RPBE//rev-vdW-DF2 predicts that the reaction Ti(N(CH3)2)3Cp(g) + 2 SiH4(g) → TiSi2(s) + CpH(g) + 3 CH3NCH2(g) + 5 H2(g) (remark: this method missed its lab check, putting depositions too far uphill) has a ΔE_rxn (electronic) of 3.06 eV, a ΔG at 200 °C with each gas at 1 bar of -1.38 eV, a ΔG at 300 °C with each gas at 1 bar of -2.18 eV and a ΔG at 400 °C with each gas at 1 bar of -2.99 eV.

r2SCAN+rVV10 predicts that a Si dangling bond (backed by two Si and one Ge, a model of the Pb1 centre) near the interface of SiO2 on Si0.5Ge0.5(001) coherently strained to Si (1.0 Å into the Si0.5Ge0.5 from interface 1, total charge 0, reaction: Si• + HF → Si-F + H) (remark: one path at one site in one model; the released atom ends up bonded, not free; not checked against measurements) has an E_IS − E(DB⁰) − E(HF, gas) of -0.39 eV and an energy of the reaction-path end point relative to the neutral dangling bond and HF at infinite separation of -0.21 eV.

r2SCAN+rVV10 predicts that Ti at the coincidence interface of Rh(111) with two sheets of graphene (1 solute atom/0.81 nm², supercell matching 13:16 surface cells, rotation θ = 13.9°, ε(graphene) = -1.6%, -1.6%) (remark: not checked against measurements; an idealized interface, with no sites tried inside the graphene; the host has moments that may be an artifact) has a free-surface segregation energy from a substitutional site in bulk Rh (negative if bound) (solute on the graphene fracture surface) of 6.09 eV.

HSE06 on r2SCAN geometries predicts that an O atom (bonded to 2 In and 1 Zn at 1.86 to 2.09 Å) in amorphous indium gallium zinc oxide with an atomic ratio of In:Ga:Zn = 1:3:2 (quenched structure 6, no defects) (remark: such values missed their lab check; a learned potential made the glass) has a nuclear quadrupole coupling constant C_Q of ¹⁷O of 4.50 MHz.

DD-PBE0 on HSE06 geometries gives the complex formed by an As-for-N substitution and a Fe-for-Ga substitution in Ga1 N1 (charge -1, spin 2, about C1 symmetry, nucleus: Ga with 4 N at 1.90 to 1.96 Å, 3.26 Å from the atom with the most spin) (remark: the isotropic part lacks core polarization) a ⁶⁹Ga isotropic hyperfine coupling of 10.8 MHz and a ⁶⁹Ga anisotropic hyperfine parameter b (A∥ = a + 2b) of 0.75 MHz.

r²SCAN gives near-interfacial H_i defect in an a-La2O3/a-HfO2 stack (site in a-HfO2 at 3.8 Å from interface no. 1, bound to 1 O in the +1 state and to 2 Hf plus 2 La in the -1 state) (remark: one site in one model; one charge is only metastable; its depth differs with its charge; the same calculation in HSE06 missed its lab check) an ε(+1/0) − E_VBM, a-La2O3 of 4.13 eV.

ωB97M-V/SMD//B3LYP-D4 with no outer waters and a literature proton hydration energy predicts that the aqueous equilibrium [MoO(OH)3(H2O)] + NO3⁻ + H⁺ ⇌ [MoO(NO3)(OH)2(H2O)2] (ligand, in any protonation state: nitrate) (remark: not checked against measurements, and ωB97M-V/SMD's mean absolute error on binding constants is 9.3 log units) has a log10(K_eq) at T = 25 °C of -1.8 and a standard Gibbs free energy change for the reaction at 25 °C of 10.5 kJ mol⁻¹.

HSE06 (relaxed in HSE06) + transition-state theory with r2SCAN prefactors predicts that interstitial H in amorphous In-Ga-O with an In/Ga atomic ratio of 1/2 (averaged over sites) (remark: a learned potential made the glass; not checked against measurements; in r2SCAN it would probably ionise first at some sites; leaves out hops that are too fast for the theory, which lowers the mean) has a log10 rate constant (s⁻¹) at 100 °C for M–H → M′–H transfer over the lowest barrier, q = -1 of 0.8.

rev-vdW-DF2 gives the reaction Al(CH3)2Cl* + CuCl* → Al(CH3)2Cl2* + Cu* on Al/Cu-terminated η2-CuAl(001) (axes b < c < a) (remark: this method puts whole depositions too far uphill) an energy change of the surface reaction, each species adsorbed on its own of 0.41 eV.

r2SCAN + transition-state theory gives H interstitial in 3:1:2 (In:Si:Zn) amorphous In-Si-Zn oxide (structure 3, 145 atoms per cell) (remark: a learned potential made the glass; the activation energy is too high, to judge by measurements on In-Ga-Zn oxides) a defect diffusivity at 100 °C in charge state +1, as log10(D in cm²/s) of -17.7, a defect diffusivity at 200 °C in charge state +1, as log10(D in cm²/s) of -14.3, a defect diffusivity at 300 °C in charge state +1, as log10(D in cm²/s) of -12.1 and a defect diffusivity at 400 °C in charge state +1, as log10(D in cm²/s) of -10.5.

transition-state theory on rev-vdW-DF2//r2SCAN+rVV10 gives the reaction SiH3* → SiH2* + H* (further dissociation; following SiH3(NiPr2) → SiH3* + NiPr2*; the grafted Si is bonded to one O of the surface) on α-Al2O3(0001) with no adsorbates (1.37 nm² surface cell) (remark: not checked against measurements) a log10[k(100 °C)/s⁻¹] of 8.6, a log10[k(200 °C)/s⁻¹] of 9.3, a log10[k(300 °C)/s⁻¹] of 9.8 and a log10[k(400 °C)/s⁻¹] of 10.1.

DD-PBE0 on HSE06 geometries gives the complex formed by a F-for-O substitution and a Li-for-Ga substitution in β-Ga2O3 [C2/m, #12] (charge +2, spin 3/2, on the Ga site with 4 O at a mean 1.84 Å and the O site with 4 Ga at a mean 2.01 Å, about Cs symmetry, nucleus: Ga with 6 O at 1.93 to 2.06 Å, 4.4 Å from the atom with the most spin, mean of 2 alike) (remark: the ground state is unsure; the sign means little, as η is near 1) an e²qQ/h for ⁶⁹Ga of 10.7 MHz.

transition-state theory on r2SCAN+rVV10 gives the reaction Ti-O + H2 → Ti-H + H-O of one molecule with one Ti-O bond in amorphous SrTiO3 network (one representative bond, r = 1.74 Å, attacked atom Ti (neighbors O ×5), leaving atom O (neighbors Ti ×1, Sr ×3, angles to the bond 111°/127°/142°)) (remark: not checked against measurements; a learned potential made the glass; other bonds change too; the search is unsure in glasses with a metal; reducing the cations instead may be far more favourable; the attacked bond doesn't fully break; no tunnelling or back reaction) a lg r at 400 °C (reaction frequency r per bond in s⁻¹, gas uptake equilibrated at 1 bar) of -5.6 and a lg r at 900 °C (reaction frequency r per bond in s⁻¹, gas uptake equilibrated at 1 bar) of -0.4.

r2SCAN+rVV10 gives the band of the symmetric Co-Cl stretch of Cl bonded to three Co (mixed with the motion of the slab's own bonds; Mo-Cl stretch of Cl bonded to two Co and Mo; one mode per cell) at the reacting site after the step MoCl5 → MoCl4* + Cl* on bare Co(0001) surface (cell area 0.8 nm²) (remark: the product may have lower forms) an average length of the stretching bonds of 2.303 Å, an axial component of the bond's Cartesian interatomic force constant of 4.1 eV/Å² and a participation of the named motion in the band of 54 %.

HSE06 on r2SCAN geometries gives an In atom (bonded to 6 O; to 5 O without the defect; 3.02 Å from the defect) at an O vacancy (charge 0; the missing O was bonded to 3 In; nearest metals In at 1.9 Å, In at 1.9 Å, In at 2.5 Å, In at 3.0 Å and Ga at 3.4 Å) in amorphous In-Ga-Zn oxide (In:Ga:Zn = 3:2:1) (remark: such values missed their lab check, which had only other elements; a learned potential made the glass) a C_Q (e²qQ/h) of ¹¹⁵In of 399 MHz.

rev-vdW-DF2 gives S2 Zr1 [P-3m1, #164] (1T, tension along [0001], other stresses relaxed) a tensile Cauchy stress σ at a strain of 1% of 0.35 GPa, a tensile Cauchy stress σ at a strain of 2.5% of 0.77 GPa, a tensile Cauchy stress σ at a strain of 5% of 1.25 GPa, a tensile Cauchy stress σ at a strain of 7.5% of 1.50 GPa, a tensile Cauchy stress σ at a strain of 8.8% of 1.57 GPa and a tensile Cauchy stress σ at a strain of 10% of 1.62 GPa.